Calculated properties

Task: estimate the PBEsol ΔSCF on r²SCAN+rVV10 geometries result for a Mo atom (bonded to 4 N, and to 2 Mo of the surface) of intact adsorbed Mo(NtBu)2(NMe2)2 on bare Mo(110) surface (surface coverage 0.65 nm⁻²) (remark: its lab check passed, but had no case like this; at best metastable, as a reacted form is lower; less sure for a transition metal in a compound).
Answer: core-level Mo 3d5/2 binding energy (from the Fermi level, calibrated to one measured line) 228.17 eV and core-level Mo 3d5/2 binding-energy shift (relative to the substrate's own line) 0.27 eV